Within M11, Mg2 Se5 Te1 Zn4 (space group Cm) (+1% isotropic strain within the (100) plane) is found to have a theoretical smallest direct gap of 6.962 eV.

Within HSE06, Hg2Cd3Te5 (space group R3m) is found to have a theoretical smallest direct gap of 0.676 eV.